DFT (PBEsol) gives GeSiO4 (P321) (+2% biaxial strain parallel to (0001)) a volume of 17.3 Å³ per atom.
DFT (PBEsol) gives Au8O3S (P-42m) a volume of 18.6 Å³ per atom.